First-principles data

Calculations on a Ta interstitial in 3R-molybdenum disulphide (space group R3m) with r²SCAN+rVV10 (remark: this charge state isn't settled) yield a Bader charge of the Ta atom in charge state +2 of 1.75 e.